DFT results

compound, symmetry, theory, result, measured
Li3Tl2Al2F11, "P1, #1", r2SCAN meta-GGA, volumetric mass density 4.89 g/cm³; energy relative to competing phases 67 meV per atom; crystal binding energy relative to isolated atoms 4.60 eV per atom, -
graphite (C), "P63/mmc, #194", r²SCAN+rVV10, volumetric mass density 2.29 g/cm³; energy relative to competing phases 0 meV per atom; crystal binding energy relative to isolated atoms 7.71 eV per atom; DOS at the Fermi level 0.00 per eV per atom, "density = 3.52 g/cm³ (hexagonal diamond (lonsdaleite, 2H), theoretical density from lattice constants), cohesive energy = 717 kJ/mol (graphite, enthalpy of atomisation)"